Calculated properties

We ran transition-state theory on r2SCAN+rVV10 on the reaction Si-O + NH3 → Si-NH2 + H-O of one molecule with one Si-O bond in a-TiSi₂O₆ (single site chosen for a low-energy product: bond length 1.61 Å, Si under attack bound to 4 O, departing O bound to 1 Si and 1 Ti with a bond angle of 159°) (remark: not checked against measurements; a learned potential made the glass; other bonds change too; the search is unsure in glasses with a metal; the highest of 3 saddles; rough, as the saddle's unstable mode wasn't resolved; includes a lasting rearrangement of the glass; no tunnelling or back reaction) and found that its reaction rate per bond at 400 °C in equilibrium with a gas reservoir at 1 bar (log10 of the value in s⁻¹) is 4.3 and its reaction rate per bond at 900 °C in equilibrium with a gas reservoir at 1 bar (log10 of the value in s⁻¹) is 4.5.

We ran RPBE//rev-vdW-DF2 on SiHCl₃ on Si-terminated NiSi₂(111) with 1.7 preadsorbed PF₃ per nm² (supercell area of 1.15 nm²) (remark: the same calculation in rev-vdW-DF2 missed its lab check on clean surfaces) and found that its binding energy to the surface (negative if bound) is 0.22 eV and its ΔΔE_ads vs. clean surface (positive = weaker binding) is -0.01 eV.